Computed values

compound, space group, theory, λ_dip (reflectance) [nm], reflectivity at the dip [%]
orthorhombic Y-Mg-Cu compound YMg6Cu6, No. 71, r2SCAN, 440, 48